Simulation summary

1. CaRhAs (P-6m2, hexagonal): HSE06 calculated band gap 0.00 eV
2. SrGeNb2O8 (C2/m, monoclinic): DSH calculated band gap 7.35 eV
3. CdZnHg2STe3 (Amm2, orthorhombic): HSE06 formation energy -0.43 eV per atom
4. CuGaSTe (P-3m1): rVV10 lowest optical phonon at the zone centre (negative if imaginary) 15.53 cm⁻¹
5. NiPtAg2O4 (P2/m, monoclinic), uniaxial strain ε = -3% along [010]: PBEsol volume 12.5 Å³ per atom
6. Ba3SrSn8 (Pmn21): r2SCAN (remark: doubtful: the gap is so narrow that the bands may be inverted) hole mass (harmonic mean over directions) 0.209 m_e
7. In2Al2SbAs3 (Cm, monoclinic): SCAN+rVV10 volume 26.7 Å³ per atom
8. Ba2SrCaO4 (P2/m, monoclinic), sheared by +1.8% between the [100] and [010] axes: DD-r2SCANH calculated smallest direct gap 4.850 eV